DFT results

* NaWO4H (P-1): a learned potential, harmonic, on a structure that the potential relaxed and DFT didn't frequency of the softest zone-centre optic mode with a machine-learning interatomic potential (negative when imaginary) 66 cm⁻¹, ML-potential frequency of the top Gamma-point phonon excluding the LO shift 3592 cm⁻¹, minimum phonon frequency over cell-doubling q-points with a machine-learned interatomic potential (negative values denote imaginary frequencies) -35 cm⁻¹, most negative phonon frequency (MLIP, 0 if no imaginary modes) -35 cm⁻¹, upper limit of the phonon spectrum predicted by an ML potential 3619 cm⁻¹